Computed values

reaction Ru(CH2CHCHCH2)(PhEt)* + O* → Ru(CH2CHCHCH2)* + cyclo[C(CH2CH3)(O)CHCHCHCHCH]* on Ru(0001), PhEt: ethylbenzene | r2SCAN+rVV10//rev-vdW-DF2 (remark: the same calculation in rev-vdW-DF2 missed its lab check; the path may rise further; only an estimate, as no saddle converged) | ΔE‡ from the separately adsorbed reactants: 1.94 eV
step from cyclo[C(CHC)CCCHCHCH]* and O* (initial state) to cyclo[C(CC)CCCHCHCH]* and OH* (final state) on the Mo(321) facet | rev-vdW-DF2 (remark: this method missed its lab check) | ΔE‡ from the separately adsorbed reactants: 1.82 eV
reaction Ir(Cp)* + H* → Ir* + CpH* on Ir(111) | r2SCAN+rVV10//rev-vdW-DF2 (remark: the same calculation in rev-vdW-DF2 missed its lab check; the saddle is only one stage's, and another may be higher; DFT didn't follow the whole path) | ΔE‡ from the separately adsorbed reactants: 2.68 eV